formula; case; theory; remark; XPS chemical shift ΔE_b of the Ga 2p level relative to its mean in the defect-free film [eV]
non-crystalline In-Ga oxide of metal composition In:Ga = 1:1; "Ga atom (neighbours O at 1.84, 1.88 and 1.90 Å; H at 1.54 Å; nearest metal In at 3.02 Å; 1.54 Å from the defect) at an O vacancy with one H 3.7 Å away (charge -1; as H on metal; the missing O was bonded to 1 In and 2 Ga; the metals nearest to the vacant site are In at 1.5 Å, In at 2.0 Å, In at 2.4 Å, In at 3.3 Å and Ga at 3.3 Å)"; HSE06 ΔSCF on r²SCAN geometries; "not checked against measurements; a learned potential made the glass; it may ionize in a larger cell; metals trap two of the electrons, and in HSE06 such forms are almost never as stable as charge +1; without the cell's charged background, about 0.2 eV higher per unit of positive charge"; -0.24
non-crystalline Ga-Zn oxide of metal composition Ga:Zn = 2:1; "Ga atom (with a share of the trapped electrons; neighbours O at 1.86, 1.87 and 2.05 Å; nearest metal Zn at 2.40 Å; 2.12 Å from the defect) at an O vacancy with one H 2.5 Å away (charge -1; as H on metal; the missing O was bonded to 2 Ga and 2 Zn; the metals nearest to the vacant site are Zn at 1.6 Å, Ga at 2.1 Å, Ga at 2.2 Å, Zn at 2.4 Å and Ga at 3.6 Å)"; r²SCAN ΔSCF; "not checked against measurements; a learned potential made the glass; metals trap two of the electrons; without the cell's charged background, about 0.2 eV higher per unit of positive charge"; -0.95
a-InGaZnO (In:Ga:Zn = 2:3:1); "Ga atom (neighbours O at 1.88, 1.95, 1.97 and 2.03 Å; H at 1.58 Å; nearest metal Ga at 2.99 Å; 1.58 Å from the defect) at an O vacancy holding two H (charge 0; as two H on metals; the missing O was bonded to 1 In, 2 Ga and 1 Zn; nearest metals Ga at 2.0 Å, Ga at 2.2 Å, In at 2.3 Å, Zn at 2.8 Å and Ga at 3.4 Å)"; LAK ΔSCF on r²SCAN geometries; "not checked against measurements; a learned potential made the glass"; -0.29
a-InGaZnO (In:Ga:Zn = 1:3:6); "Ga atom (neighbours O at 1.85, 1.93, 2.02 and 2.14 Å; H at 1.60 Å; nearest metal Zn at 2.77 Å; 1.6 Å from the defect) at an O vacancy with one H 3.7 Å away (charge -1; as H on metal; the missing O was bonded to 1 Ga and 3 Zn; the metals nearest to the vacant site are Ga at 1.3 Å, Ga at 1.7 Å, Zn at 2.3 Å, Zn at 3.3 Å and Zn at 3.4 Å)"; LAK ΔSCF on r²SCAN geometries; "not checked against measurements; a learned potential made the glass; metals trap two of the electrons, and in HSE06 such forms are almost never as stable as charge +1; without the cell's charged background, about 0.2 eV higher per unit of positive charge"; 0.12